Calculated properties

According to transition-state theory on r2SCAN+rVV10 with PBEsol's prefactor, one adsorbed chromium atom at a step with a triangular microfacet (B type) on the (111) surface of rhodium (remark: this method missed its lab check on barriers; the slab's magnetism may be an artefact) has a hopping rate per path along the step edge, at its foot, at 25 °C of 7.5e+06 s⁻¹, a hopping rate per path along the step edge, at its foot, at 100 °C of 8.7e+07 s⁻¹, a hopping rate per path along the step edge, at its foot, at 250 °C of 1.4e+09 s⁻¹ and a hopping rate per path along the step edge, at its foot, at 400 °C of 6.7e+09 s⁻¹. At the LC-ωPBE-D3(BJ)/SMD//B3LYP-D4 level, the aqueous cleavage of the Si-H bond of SiH(GeH3)2-H (a cluster model of SiGe) by water (helped by NH3) (3 further explicit waters, etchant at 1 mol/L, associative path) (remark: this method missed its lab check; the change with temperature is unreliable; rough, as its top isn't a saddle) shows a log₁₀(k_TST/s⁻¹) per bond (80 °C, [etchant] = 1 M) of -3.8. At the rev-vdW-DF2 level, the surface reaction CH3CH2I_ads → CH3CHI_ads + H_ads on Ir(111) with 4.8 × 10¹⁴ cm⁻² of preadsorbed I (simulation cell of 1.03 nm² in the surface plane) (remark: not checked against measurements; an adsorbed state may be short-lived) shows a surface reaction energy ΔE, each adsorbate in its own cell of 0.15 eV. At the RPBE//rev-vdW-DF2 level, cleavage of Si2H6* into SiH3SiH2* + H* on a NbSi2(10-12) slab terminated by Si and pre-covered by 3.9 N(CH3)2 per nm² (simulation cell of 1.53 nm² in the surface plane) (remark: the layer rearranges into a higher form than its reference, and a lower one may exist) shows an Ea,app (from the gas-phase reactant) of 1.04 eV and a coverage-induced shift of the transition-state energy from its clean-surface value, both relative to the gas phase of 1.16 eV. According to r²SCAN, an In atom (bonded to 5 O; 3.84 Å from the defect) at an O vacancy holding one H (charge -1; as H on metal; the missing O was bonded to 4 In; nearest metals In at 1.7 Å, In at 1.8 Å, In at 2.2 Å, In at 2.4 Å and Zn at 3.2 Å) in amorphous In-Ga-Zn-O (In:Ga:Zn = 5:1:3) (remark: such values missed their lab check, which had only other elements; a learned potential made the glass; it may ionize in a larger cell; metals trap two of the electrons, and in HSE06 such forms are almost never as stable as charge +1) has a ¹¹⁵In C_Q of -219 MHz and a quadrupolar asymmetry parameter ηQ of 0.64. According to HSE06, a defect pair of hafnium on the silicon site and a nitrogen vacancy defect (Hf_Si–v_N) in β-Si3N4 (N site, CN = 3 (Si), d_avg = 1.73 Å, M = 0 μB (q = -1), 1 μB (q = -2), metastable at q = -2) (remark: such values missed their lab check) has a luminescence band width at 0 K for capture of a hole by the defect with charge -2 of 0.51 eV. According to r²SCAN, Ag [Fm-3m] (stretched along [111], otherwise unconstrained) has a min. phonon freq. (5% tensile strain, small-supercell q-points, excl. Γ acoustic modes, imaginary if < 0) of 1.68 THz and a min. phonon freq. (7.5% tensile strain, small-supercell q-points, excl. Γ acoustic modes, imaginary if < 0) of 1.45 THz. At the HSE06 level, a defect pair of aluminum on the zirconium site and tungsten on the hafnium site (Al_Zr–W_Hf) in ordered Hf0.5Zr0.5O2 [Pc] (polar orthorhombic phase, Hf and Zr in alternate (001) planes, charge -1, spin 1, about C1 symmetry, nucleus: Zr with 7 O at 2.04 to 2.28 Å, 3.46 Å from the atom with the most spin) (remark: hardly checked against measurements for such a metal; the isotropic part is numerically unsure by about 3 MHz; the isotropic part lacks core polarization) shows an a_iso(⁹¹Zr) of -6.91 MHz. According to HSE06, technetium on the aluminum site (Tc_Al) in α-Al2O3 [R-3c] (charge 0, spin 1, about C1 symmetry, nucleus: O with 3 Al at 1.84 to 2.01 Å and 1 Tc at 2.05 Å, 2.05 Å from the atom with the most spin) has a ¹⁷O HFC principal value Aii (lowest in magnitude) of 0.88 MHz, an oxygen-17 hyperfine interaction tensor eigenvalue with the middle absolute value of 1.90 MHz, a largest-magnitude principal value of the ¹⁷O hyperfine tensor of -7.25 MHz and an A_iso^core(¹⁷O) of 1.13 MHz. At the r2SCAN-D4//ωB97X-D3(BJ) level, an intermediate in the gas-phase formation of Ti(CH3)3Cl and Al(CH3)2Cl from Ti(CH3)2Cl2 and Al(CH3)3 via ligand exchange (S = 0, new bonds formed and old bonds not yet broken) (remark: not checked against measurements) shows a ΔH_298 with respect to the isolated reactants of -28.4 kJ mol⁻¹. At the PBEsol ΔSCF on r2SCAN+rVV10 geometries level, a surface Cu atom (bonded to O, and to Cl of the adsorbate; 0.6 Å below the adsorbate-free surface's top heavy atom) beside reacted SiHCl3 (split into Cl2HSi (on Cu and O) and Cl (on Cu)) on bare Cu2O(111) (coverage 0.81 per nm²) (remark: its lab check passed, but had no case like this; another termination may be more stable; the surface is metastable, as it has a lower form; includes a rearrangement of the slab; other products may be lower; less sure for a transition metal in a compound) shows a Cu 2p3/2 relative binding energy (substrate line set to zero) of 0.34 eV. According to rev-vdW-DF2, an ordered monolayer of the alkyne C8H6 (R-C≡CH → RCC* + ½ H2, R = phenyl) on bare Al(111) (4.84 molecules per nm², 2 per cell) (remark: not checked against measurements; a thicker slab binds a little more weakly) has a ΔE_rxn per molecule (vs uncoated surface + gas, negative if favourable) of -0.89 eV and a monolayer formation energy per unit area from the uncoated surface and the gas (negative if favourable) of -4.3 eV/nm². At the r2SCAN+rVV10 level, AlN(0001) with three F for every four top Al atoms and adsorbed NH2 (coverage 1.00 × 10¹⁴ cm⁻², molecular state) (remark: the slab has an unscreened polarization field; a bond of the surface opens) shows a substrate deformation energy E_def,sub of 0.70 eV, an adsorbate strain energy (distortion/interaction analysis) of 0.09 eV, an interaction energy of adsorbate and substrate frozen in their adsorbed geometries of -3.15 eV, a nonlocal dispersion component of E_ads of -0.10 eV, a ΔZPVE upon adsorption of 0.15 eV and a highest harmonic vibrational frequency of the adsorbate of 3498 cm-1. According to G0W0@ωB97X-D3(BJ)//ωB97X-D3(BJ), gaseous P(SiH3) (name: (silyl)phosphorus) (remark: not checked against measurements) has an IE of occupied level 7, numbered from the top with degenerate levels merged of 17.3 eV, an IE of occupied level 8, numbered from the top with degenerate levels merged of 19.0 eV and an IE of occupied level 9, numbered from the top with degenerate levels merged of 20.2 eV. At the harmonic transition-state theory on optB88-vdW//rev-vdW-DF2 level, the reaction Mo(CO)2* → Mo(CO)* + CO* on Mo/Si-terminated tetragonal MoSi2(110) (remark: the same calculation in rev-vdW-DF2 missed its lab check on barriers) shows a log10 of the rate constant of the forward reaction in s⁻¹ at 200 °C of 6.3, a log10 of the rate constant of the forward reaction in s⁻¹ at 300 °C of 7.5, a log10 of the rate constant of the forward reaction in s⁻¹ at 400 °C of 8.3 and a log10 of the backward rate constant in site⁻¹ s⁻¹ at 300 °C and unit coverages of 10.3. At the r2SCAN ΔSCF level, a defect pair of sulfur on the oxygen site and sulfur on the oxygen site (S_O–S_O) in monoclinic Ga2O3 (charge +2, on the O site with 3 Ga at 1.84 to 1.94 Å, atom: O with 4 Ga at 1.90 to 2.09 Å, 3.0 Å from the defect) (remark: such values missed their lab check) shows an O 1s core-level shift relative to the same site in the perfect crystal of 0.78 eV, an O 1s binding energy minus its site-averaged value in the defect-free lattice of 0.89 eV, an O 1s initial-state CLS vs. the equivalent site in defect-free bulk of 0.93 eV and a final-state contribution to the O 1s core-level shift relative to the same site in the perfect crystal of -0.15 eV.